Crystal & Space group & Theory & V/N [A^3/atom] \\
\hline
Pd2PtZn9 & P-1 & r2SCAN meta-GGA & 14.2 \\
HfLa2P4Y & P2/m & r2SCAN meta-GGA & 23.6 \\